First-principles data

CH3I on the (111) surface of iridium | rev-vdW-DF2 | shortest bond from adsorbate I to surface Ir: 2.65 Å | C-H bond length within the adsorbate: 1.09 Å | C-I bond length within the adsorbate: 2.18 Å